First-principles data

In3GaN3Sb (space group #6) by PBEsol => mean distance from the N site to its 4 nearest neighbours 2.185 Å
Ga7AlN3As5 (space group Cm) by PBEsol => mean distance from the N site to its 4 nearest neighbours 2.064 Å
In5GaNAs5 (space group Cm) by PBEsol => mean distance from the N site to its 4 nearest neighbours 2.225 Å
Ga5AlNAs5 (space group Pm) by PBE => mean distance from the N site to its 4 nearest neighbours 2.120 Å
Ga2Al3N2As3 (space group #8) by PBEsol => mean distance from the N site to its 4 nearest neighbours 2.011 Å
In6NSb5 (space group #6) by PBEsol => mean distance from the N site to its 4 nearest neighbours 2.307 Å
LiScN2O7 (space group #5) by PBE => mean distance from the N site to its 4 nearest neighbours 1.427 Å
ordered Ga0.8Al0.2N (space group #8) by PBE => mean distance from the N site to its 4 nearest neighbours 1.957 Å
In3AlN4 (space group Pm) by r²SCAN => mean distance from the N site to its 4 nearest neighbours 2.101 Å
Ga4Al2P3N3 (space group #6) by PBEsol => mean distance from the N site to its 4 nearest neighbours 2.026 Å